| Crystal | Space group | Functional | Heat of formation per weight by the RPA [kJ/g] |
|---|---|---|---|
| FeB-type YNi | Pnma | derived from the RPA on formation and cohesion (on PBEsol's orbitals) | 0.489 |